Computed values

| Compound | Symmetry | Case | Theory | Remark | Result |
|---|---|---|---|---|---|
| Cs3Rb2CuSb2 | R-3m | - | evGW@r2SCAN | - | calculated minimum direct band gap 2.490 eV |
| BaMg<sub>5</sub>P<sub>4</sub> | P-3m1, no. 164 | uniaxial strain ε = +0.75% along [1-100] | GGA-PBEsol | without LO-TO splitting | highest Γ-point phonon frequency 343 1/cm |
| ReO<sub>3</sub> | P4/mmm, no. 123 | - | r2SCAN+rVV10 | - | DOS near E<sub>F</sub> (about ±0.4 eV) 0.217 states/eV per atom; total energy with respect to the Pm-3m structure -3.11 meV/atom |
| HfMo2N2 | Immm | - | r2SCAN+rVV10 | - | formation energy per atom -0.85 eV atom⁻¹ |
| MgPtZn | Amm2, no. 38 | - | r2SCAN+SOC | - | formation energy per atom -0.59 eV atom⁻¹ |
| SrSbO2Cl | Cmcm | - | r²SCAN | - | mean atomic volume 18.8 Å3/atom |
| HgGaCl | P3m1, no. 156 | - | vdW-DF-cx | - | formation energy per atom -0.44 eV atom⁻¹ |
| MnW<sub>3</sub>B<sub>8</sub> | Fmmm, no. 69 | - | r2SCAN+rVV10 | not the ground state; doubtful: the cell and its end members may not have kept one structure | enthalpy of mixing ΔH<sub>mix</sub> from the P6/mmm end members MnB<sub>2</sub> and WB<sub>2</sub> -39.72 meV/atom |
| FeIn<sub>2</sub> | Fmmm, no. 69 | using the FeSn<sub>2</sub> cell parameters | LDA | - | net magnetization 0.00 Bohr magnetons per atom |
| Bi<sub>2</sub>S<sub>2</sub>Te | C2/m, no. 12 | uniaxial strain ε = +1.5% along [100] | rVV10 | doubtful: it relaxed to a cell whose proportions differ from the given one's by over 8% | E<sub>strain</sub> 1.072 meV/atom; uniaxial stress (tension positive) 0.778 GPa |
| LiMn2IO6 | R3 | - | SevenNet-0 (machine-learned potential) | without LO-TO splitting | highest Γ-point phonon frequency 606 1/cm |
| Na2CdSnSe2S2 | C2 | - | GGA-PBEsol | - | static dielectric constant ε<sub>0</sub> 8.5 |